Within optB86b-vdW, NiAs-type IrSn (space group No. 194) (under an applied pressure of 1.5 GPa) (remark: without LO-TO splitting) is found to have a highest phonon wavenumber at q = 0 (without LO–TO splitting) of 176 cm-1.

Ba2RuSnO6 (space group P4/mmm) was studied in r2SCAN meta-GGA (remark: doubtful), where its spin polarization around the Fermi energy equals -87.06 %, its polycrystalline shear modulus in the Voigt-Reuss-Hill approximation equals 100.3 GPa, its Young's modulus (Voigt–Reuss–Hill average) equals 250.8 GPa, its C11 equals 314.7 GPa, its C12 equals 93.12 GPa and its C13 equals 98.70 GPa.

Within r2SCAN meta-GGA, Si5 Sn1 (space group No. 36) is found to have a CBM effective mass of 0.26 m_0.

Mg4ZnCu3 (space group P4/mmm) was studied in DFT-LDA, where its average volume per atom equals 14.9 Å³ per atom.

KRbLaYTe4 (space group P2/m) (+1.6% biaxial strain in the (001) plane, other dimensions held) was studied in r2SCAN meta-GGA, where its elastic strain energy equals 4.225 meV atom⁻¹ and its ⟨σ∥⟩ (tension positive) equals 1.058 GPa.

Rh7 V1 (space group No. 225) was studied in HSE06 hybrid DFT, where its lowest q = 0 optical phonon frequency ν_opt (minus sign if imaginary) equals 90.24 cm-1.

Ag1 Ba1 Pd1 Sr1 (space group No. 38) was studied in MS1, where its average volume per atom equals 31.8 Å³ per atom.

Experimentally, unstrained BeO (bromellite, P63mc) has a highest zone-centre phonon of 1097 cm⁻¹ (Raman). BeO (space group P42/mnm) (+1% uniaxial strain along [110]) was studied in HSE06 hybrid DFT (remark: without LO-TO splitting), where its highest phonon wavenumber at q = 0 (without LO–TO splitting) equals 997 cm-1.

As3 Sc1 Se2 Te4 (space group No. 160) was studied in vdW-DF-cx, where its average volume per atom equals 26.3 Å³ per atom.

Fr2Na3Br5 (space group C2/m) was studied in r2SCAN meta-GGA, where its mean interatomic distance between bromine and its 2 nearest neighbouring atoms equals 2.939 Å.

Within WC, Ba5Ca3Cd2 (space group P1) is found to have a calculated VBM–CBM gap of 0.00 eV.

Within DFT (PBEsol), CsSrGaCl6 (space group P312) (remark: without LO-TO splitting) is found to have a highest phonon wavenumber at q = 0 (without LO–TO splitting) of 267 cm-1.